DFT results

Q: What does r²SCAN+rVV10 give for CuHgSCl (space group Pmma)?
A: The exfoliation energy without relaxing the layer is 50.6 meV/Å², the layer spacing in the crystal is 8.88 Å and the shortest contact between layers is 2.93 Å.

Q: What does r²SCAN+rVV10 give for KAl2(PO4)2(OH)·4H2O (space group Pba2)?
A: The exfoliation energy without relaxing the layer is 254.6 meV/Å², the layer spacing in the crystal is 5.45 Å and the shortest contact between layers is 1.68 Å.

Task: estimate the r²SCAN+rVV10 result for KAs2F7 (space group P21/c).
Answer: exfoliation energy without relaxing the layer 30.1 meV/Å², layer spacing in the crystal 9.95 Å and shortest contact between layers 2.62 Å

Task: estimate the r²SCAN+rVV10 result for CuC3N3H4Br (space group P-1).
Answer: exfoliation energy without relaxing the layer 33.0 meV/Å², layer spacing in the crystal 3.87 Å and shortest contact between layers 2.74 Å

Q: What does r²SCAN+rVV10 give for TlMgAsO4·6H2O (space group Pmn21)?
A: The exfoliation energy without relaxing the layer is 206.1 meV/Å², the layer spacing in the crystal is 6.16 Å and the shortest contact between layers is 1.59 Å.

Q: What does r²SCAN+rVV10 give for CuI2Cl (space group P21/m)?
A: The exfoliation energy without relaxing the layer is 34.1 meV/Å², the layer spacing in the crystal is 4.90 Å and the shortest contact between layers is 3.14 Å.

Task: estimate the r²SCAN+rVV10 result for CsAgI2Br6 (space group P1).
Answer: exfoliation energy without relaxing the layer 14.1 meV/Å², layer spacing in the crystal 7.13 Å and shortest contact between layers 3.33 Å

Task: estimate the r²SCAN+rVV10 result for Rb(NH3)2Te (space group C2/c).
Answer: exfoliation energy without relaxing the layer 25.2 meV/Å², layer spacing in the crystal 7.02 Å and shortest contact between layers 2.44 Å

Q: What does r²SCAN+rVV10 give for AgSO3F (space group C2/m)?
A: The exfoliation energy without relaxing the layer is 26.9 meV/Å², the layer spacing in the crystal is 4.54 Å and the shortest contact between layers is 2.93 Å.

Task: estimate the r²SCAN+rVV10 result for C8H8Cl2N4Zn (space group Ccce).
Answer: exfoliation energy without relaxing the layer 24.8 meV/Å², layer spacing in the crystal 5.23 Å and shortest contact between layers 2.31 Å

Q: What does r²SCAN+U+rVV10 give for Mn4SiO4(TeO3)Br2 (space group P21/m)?
A: The exfoliation energy without relaxing the layer is 57.9 meV/Å², the layer spacing in the crystal is 12.76 Å and the shortest contact between layers is 3.10 Å.

Q: What does r²SCAN+rVV10 give for C2H6MgO6 (space group Pbca)?
A: The exfoliation energy without relaxing the layer is 60.4 meV/Å², the layer spacing in the crystal is 3.55 Å and the shortest contact between layers is 1.78 Å.

Q: What does r²SCAN+rVV10 give for SnGeTe3 (space group P21/c)?
A: The exfoliation energy without relaxing the layer is 28.2 meV/Å², the layer spacing in the crystal is 7.62 Å and the shortest contact between layers is 3.67 Å.

Q: What does r²SCAN+rVV10 give for InSb2S4Cl (space group C2/m)?
A: The exfoliation energy without relaxing the layer is 36.3 meV/Å², the layer spacing in the crystal is 5.73 Å and the shortest contact between layers is 3.36 Å.

Q: What does r²SCAN+rVV10 give for Au2SbF8 (space group C2/m)?
A: The exfoliation energy without relaxing the layer is 31.1 meV/Å², the layer spacing in the crystal is 3.60 Å and the shortest contact between layers is 2.68 Å.

Task: estimate the r²SCAN+rVV10 result for C7H7N2NdO8 (space group P-1).
Answer: exfoliation energy without relaxing the layer 43.3 meV/Å², layer spacing in the crystal 6.17 Å and shortest contact between layers 1.72 Å

Task: estimate the r²SCAN+rVV10 result for CrV2Te6 (space group C2/m).
Answer: exfoliation energy without relaxing the layer 28.4 meV/Å², layer spacing in the crystal 6.31 Å and shortest contact between layers 3.70 Å

Task: estimate the r²SCAN+rVV10 result for C4H8AgN3S (space group P21/m).
Answer: exfoliation energy without relaxing the layer 47.5 meV/Å², layer spacing in the crystal 7.36 Å and shortest contact between layers 2.17 Å

Task: estimate the r²SCAN+rVV10 result for LiH2F3 (space group Pnma).
Answer: exfoliation energy without relaxing the layer 109.3 meV/Å², layer spacing in the crystal 4.49 Å and shortest contact between layers 1.34 Å

Q: What does r²SCAN+rVV10 give for SnHPO4 (space group P21/c)?
A: The exfoliation energy without relaxing the layer is 56.7 meV/Å², the layer spacing in the crystal is 6.72 Å and the shortest contact between layers is 1.54 Å.

Q: What does r²SCAN+rVV10 give for AsTeSe3 (space group P21/m)?
A: The exfoliation energy without relaxing the layer is 39.6 meV/Å², the layer spacing in the crystal is 4.68 Å and the shortest contact between layers is 3.05 Å.

Q: What does r²SCAN+rVV10 give for NaCaB5O6(OH)6·5H2O (space group P-1)?
A: The exfoliation energy without relaxing the layer is 71.3 meV/Å², the layer spacing in the crystal is 7.68 Å and the shortest contact between layers is 1.65 Å.

Task: estimate the r²SCAN+rVV10 result for KNa2Mg2H7 (space group I4/mmm).
Answer: exfoliation energy without relaxing the layer 366.6 meV/Å², layer spacing in the crystal 9.94 Å and shortest contact between layers 2.59 Å

Q: What does r²SCAN+rVV10 give for CsF·2H2O (space group Pmc21)?
A: The exfoliation energy without relaxing the layer is 106.6 meV/Å², the layer spacing in the crystal is 5.83 Å and the shortest contact between layers is 1.68 Å.